Crystal; Space group; Case; Functional; Remark; Quadrupolar coupling constant of ⁹¹Zr [MHz]; ∫(ρ↑ − ρ↓) dV over the atom's Voronoi cell [electrons]
monoclinic zirconia; P21/c, No. 14; Ca at the Zr position complexed with an O monovacancy, charge +1, spin 1/2, on the O site with 3 Zr at a mean 2.09 Å, about C1 symmetry, nucleus: Zr with 7 O at 2.05 to 2.25 Å, 2.25 Å from the atom with the most spin; PBEsol on HSE06 geometries; this charge is never the stable one; -28.9; -0.012